| Compound | Symmetry | Case | Theory | Remark | Electron affinity [eV] | experimental value |
|---|---|---|---|---|---|---|
| Cd2ZnSSe2 | I-4m2 | (100) surface, 4.2 Å film | r2SCAN+D3(BJ) | - | 3.56 | - |
| PbGeSe2 | - | 2D form | rSCAN | doubtful | 3.81 | - |
| rock-salt BaTe | Fm-3m | (110) surface, 4.9 Å film | hybrid DFT (HSE06) | - | 1.76 | BaTe (cubic, Fm-3m): electron affinity 1.43 eV (298 K) |
| hexagonal GeO2(0001) slab | - | 5.7 Å film | HSE06@PBE | - | 5.88 | - |